First-principles data

formula; space group; case; method; K_0 [GPa]
ordered Hf0.875Zr0.125O2; No. 1; -; r2SCAN+rVV10; 227
LiMgTi2NbC2O3; No. 160; -; r2SCAN; 168
RaTiSe3; P21; no spin; r2SCAN+rVV10; 43
BaSr3Si2O8; P21; -; r2SCAN; 88
CaGd2ThAs4; R-3m; -; r2SCAN+rVV10; 71
Sc4HfN5; No. 87; -; r2SCAN; 227
clinopyroxene cobalt metagermanate; -; -; r2SCAN+U; 136
Sn2Ge; No. 138; -; r2SCAN; 48